compound; symmetry; system; theory; remark; result
Ba2La2O5; P21/c; +0.75% biaxial strain in the (001) plane; DFT-PBEsol; doubtful; electron effective mass 0.79 m_e
trigonal Sn3S5Te; P31m; -; r2SCAN+D3(BJ); -; "polycrystalline shear modulus in the Voigt-Reuss-Hill approximation 20.14 GPa; E_Hill 49.98 GPa; second-order elastic constant C11 119.0 GPa; second-order elastic constant C12 32.52 GPa; second-order elastic constant C13 11.69 GPa"
ZrRhPdAg; Pmmm; -; DFT-PBEsol; -; lowest Γ-point phonon frequency excluding acoustic modes (imaginary reported as negative) 131.2 cm⁻¹
monoclinic C2H6N4Se2; P2_1/c; under 1.5 GPa; rVV10; -; hole effective mass m_h* harmonically averaged over directions 1.219 m_e
monoclinic C4Br2F6Te; C2/c; -; SG4; -; hole effective mass m_h* harmonically averaged over directions 2.389 m_e
trigonal VPt2S6; P-3m1; -; rev-vdW-DF2; -; "N(E) within ~0.2 eV of E_F 0.290 states/eV per atom; spin polarisation near the Fermi level 71.31 %; highest spin moment of any atom 1.211 μ_B"
triclinic Nb4Ru4CN3; P-1; -; r2SCAN+rVV10; -; "N(E) within ~0.4 eV of E_F 0.572 states/eV per atom; energy relative to the I4mm ordering -7.246 meV/atom"
rhombohedral SnSi7C2Ge6; R3m; biaxially strained by +1.6% in the (0001) plane; DFT-r2SCAN; -; calculated energy gap 0.00 eV
orthorhombic Ca3PSb; Pmmn; -; PBEsol+D3(BJ); -; calculated E_g (direct) 0.750 eV
hexagonal VCrGaC; P6_3mc; -; DFT-PBEsol; -; N(E) within ~0.2 eV of E_F 0.745 states/eV per atom
tetragonal Mn4CoAl5; P4/mmm; -; DFT-r2SCAN; -; "unit-cell parameter a 2.753 angstrom; c lattice constant 17.13 angstrom; crystal density 5.292 g cm⁻³; average distance from each atom to its closest neighbor 2.572 angstrom; min. Mn–1NN distance 2.620 angstrom; maximum distance from Mn to its first-shell neighbors 2.753 angstrom"
monoclinic In2Ga2Te3S3; Cm; -; r2SCAN+D3(BJ); -; ΔE_f -0.55 eV atom⁻¹